{"formula": "MgRu2", "sg": "No. 227", "xc": "SevenNet-0 (machine-learned potential)", "remark": "without LO-TO splitting", "top zone-centre optical mode [cm⁻¹]": 366}
{"formula": "HfTa2Nb2C5", "sg": "No. 8", "xc": "PET-OMAD-S (machine-learned potential)", "V/N [Å3/atom]": 11.2}
{"formula": "MgCdZn2Se4", "sg": "No. 8", "xc": "PBEsol", "remark": "doubtful", "average high-frequency dielectric constant": 6.672, "long-wavelength refractive index n_∞ averaged over polarisation directions": 2.583}
{"formula": "rutile-type tungsten(IV) oxide", "xc": "PBEsol", "remark": "doubtful", "electronic density of states near the Fermi level (within about 0.2 eV) [states/eV per atom]": 0.250}
{"formula": "alpha-quartz SiO2", "sg": "P3121", "case": "-1.5% biaxial strain in the (0001) plane, other dimensions held", "xc": "PBE", "electron effective mass m* [m0]": 0.49, "observed": "SiO2 (amorphous): electron mass 0.5 m_e (film, tunnelling effective mass, thermally grown thin oxide, Fowler-Nordheim tunnelling)"}
{"formula": "β-tin Si", "sg": "I41/amd", "case": "+1% biaxial strain in the (001) plane", "xc": "PBEsol", "electronic density of states near the Fermi level (within about 0.2 eV) [states/eV per atom]": 0.362, "Fermi velocity averaged over the Fermi surface [10⁵ m/s]": 12.55, "energy difference ΔE with respect to the unstrained lattice [meV/atom]": 1.466, "mean in-plane normal stress in the tension-positive convention [GPa]": 1.681}
{"formula": "Mg2PCl", "sg": "No. 160", "xc": "PBE+D3(BJ)", "V/N [Å3/atom]": 25.0}
{"formula": "ordered CdS0.5Se0.5", "sg": "No. 166", "xc": "PBEsol", "V/N [Å3/atom]": 20.9}